First-principles data

At the GGA-PBEsol level, monoclinic GeN₄Si (P2₁/c) shows an energy of mixing from SiN2 and GeN2 in the Pa-3 structure of 13.22 meV/atom.